Simulation summary

Compound	System	Functional	Remark	Result
AlH₂ adsorbed on the Al/Rh termination of RhAl(110)	-	optB88-vdW//rev-vdW-DF2	the same calculation in rev-vdW-DF2 missed its lab check	formation energy (against Al(s) and H2(g)) -1.50 eV
amorphous Ta2O5 with 4.7 OH per nm²	tricarbonyl(trimethylenemethane)ruthenium adsorbed on a full inhibitor layer of acetic acid (bound by AcOH + OH* → C2H3O2* + H2O; 3.9 per nm²), 1.27 nm² cell	r²SCAN+rVV10	not checked against measurements; one patch of a glass that a learned potential made; the slab has a lower form	molecular adsorption energy (negative if bound) -0.88 eV
one Ir atom dissolved in the fluorosilicate dielectric (SiOF) with 7% F	charge 0, mean over cells' lowest sites	r²SCAN+rVV10 on r²SCAN geometries	not checked against measurements; the glass is a bond-switching model	solution energy (against bulk Ir) 5.13 eV; solution energy (against a free Ir atom) -2.45 eV
the reaction CH3CH* → CH3C* + H* on Si-terminated Mo5Si3(110)	-	harmonic transition-state theory on RPBE//rev-vdW-DF2	-	log10 of the forward rate constant in s⁻¹ (200 °C) 7.6; log10 of the forward rate constant in s⁻¹ (300 °C) 8.5; log10 of the forward rate constant in s⁻¹ (400 °C) 9.2; log10 of the backward rate constant in s⁻¹ (300 °C, per site at unit coverages) 6.3